First-principles data

[GGA-PBE] B4 MgO, +2.25% biaxial strain in the (0001) plane, other dimensions held: E_strain = 10.09 meV per atom, average in-plane stress (tensile positive) = 5.835 GPa
[PET-OMAD-S (machine-learned potential)] tetragonal Cd4MgSe5 [I-4m2], +1% uniaxial strain along [110]: E_strain = 0.213 meV per atom, axial stress under uniaxial loading (tensile positive) = 0.243 GPa
[SevenNet-0 (machine-learned potential)] tetragonal Pb4As [I4/mmm], +3% shear strain between [100] and [001]: E_strain = 0.610 meV per atom, τ = 0.203 GPa
[PET-OMat-S (machine-learned potential)] high-temperature clinoenstatite (MgSiO3) [C2/c], -0.75% biaxial strain in the (001) plane: E_strain = 0.720 meV per atom, average in-plane stress (tensile positive) = -1.377 GPa
[SevenNet-0+D3(BJ) (machine-learned potential)] orthorhombic SnSiO4 [Cmmm], -1.5% biaxial strain in the (001) plane: E_strain = 5.816 meV per atom, average in-plane stress (tensile positive) = -6.245 GPa
[rigid-ion Morse (force field)] tetragonal SnTiBa2O6 [P4/mmm], +1.5% uniaxial strain along [100], other dimensions held: E_strain = 2.207 meV per atom, axial stress under uniaxial loading (tensile positive) = 3.422 GPa
[PET-OMAD-S+D3(BJ) (machine-learned potential)] Hg2ZnTe3 [Imm2], +1.5% biaxial strain in the (010) plane: E_strain = 3.125 meV per atom, average in-plane stress (tensile positive) = 1.083 GPa
[PET-OMat-S (machine-learned potential)] CuZr [Cmcm], +3% biaxial strain in the (100) plane: E_strain = 16.57 meV per atom, average in-plane stress (tensile positive) = 4.952 GPa
[MEAM (force field)] monoclinic Fe2Mn [C2/m], +1.2% uniaxial strain along [001]: E_strain = 0.649 meV per atom, axial stress under uniaxial loading (tensile positive) = 1.424 GPa
[GGA-PBE] orthorhombic NbZr2HfO8 [Pmm2], +3.6% biaxial strain in the (001) plane, other dimensions held: E_strain = 47.60 meV per atom, average in-plane stress (tensile positive) = 17.88 GPa
[GFN1-xTB (tight binding)] wurtzite SiGe, -1.6% biaxial strain in the (0001) plane: E_strain = 6.375 meV per atom, average in-plane stress (tensile positive) = -2.825 GPa
[PET-OMat-S (machine-learned potential)] HfNi12Ga3 [P4/mmm], +2% biaxial strain in the (001) plane: E_strain = 5.275 meV per atom, average in-plane stress (tensile positive) = 3.378 GPa
[GGA-PBEsol] SnSi3CGe3 [Cm], +1.5% biaxial strain in the (001) plane: E_strain = 4.646 meV per atom, average in-plane stress (tensile positive) = 2.534 GPa
[PBE+SOC] PbSnSSe [R3m], -0.8% biaxial strain in the (0001) plane: E_strain = 0.783 meV per atom, average in-plane stress (tensile positive) = -0.591 GPa
[GGA-PBEsol] rhombohedral In2Sc2YN5 [R3m], +1% biaxial strain in the (0001) plane: E_strain = 3.104 meV per atom, average in-plane stress (tensile positive) = 4.066 GPa
[MACE-MPA-0 (machine-learned potential)] orthorhombic Zr2SrBaO6 [Pmm2], +0.75% biaxial strain in the (001) plane: E_strain = 1.614 meV per atom, average in-plane stress (tensile positive) = 2.259 GPa
[PET-MAD-S 1.6 (machine-learned potential)] rhombohedral MoTi4C5 [R-3m], +1.5% uniaxial strain along [0001], other dimensions held: E_strain = 3.082 meV per atom, axial stress under uniaxial loading (tensile positive) = 6.444 GPa
[GGA-PBE] Pb2ZrTiO6 [P4mm], -1.2% biaxial strain in the (100) plane: E_strain = 2.060 meV per atom, average in-plane stress (tensile positive) = -1.705 GPa
[GFN1-xTB (tight binding)] wurtzite GaN [P6_3mc], +1.2% uniaxial strain along [1-100]: E_strain = 0.846 meV per atom, axial stress under uniaxial loading (tensile positive) = 1.744 GPa
[GGA-PBE] rhombohedral In5PAs2Sb2 [R3m], +2% biaxial strain in the (0001) plane, other dimensions held: E_strain = 7.880 meV per atom, average in-plane stress (tensile positive) = 1.915 GPa
[r²SCAN] tetragonal TaRb3O8 [I-42m], +2.4% uniaxial strain along [100]: E_strain = 1.846 meV per atom, axial stress under uniaxial loading (tensile positive) = 1.571 GPa
[r²SCAN] Y6InAlN8 [C2/m], +1.5% uniaxial strain along [100], other dimensions held: E_strain = 3.312 meV per atom, axial stress under uniaxial loading (tensile positive) = 5.166 GPa
[PET-OMAD-S (machine-learned potential)] rhombohedral HgCdSTe [R3m], -3% biaxial strain in the (0001) plane: E_strain = 12.77 meV per atom, average in-plane stress (tensile positive) = -2.356 GPa
[GGA-PBEsol] orthorhombic MgSiN2 [Pna21], +1.2% biaxial strain in the (010) plane: E_strain = 2.678 meV per atom, average in-plane stress (tensile positive) = 3.365 GPa